DFT results

crystal & system & method & remark & core-level Zr 3d binding-energy shift (relative to the same atom without the defect) [eV] & initial-state part of the Zr 3d shift (relative to the same atom without the defect) [eV] & final-state (screening) part of the Zr 3d shift (relative to the same atom without the defect) [eV] \\
\hline
a-ZrO$_{2}$-coated a-Al$_{2}$O$_{3}$ & Zr atom (bonded to 7 O at 2.12 to 2.36 Å; 1.9 Å from the defect's centre; 2.6 Å into the amorphous ZrO2 from the interface) at an O vacancy (charge 0; 4.2 Å into the amorphous ZrO2 from the interface) in a stack & PBEsol ΔSCF on HSE06 geometries & atoms' shifts narrowly missed their lab check; one small model of the interface; includes a wider rearrangement of the stack & -1.25 & -0.59 & -0.66 \\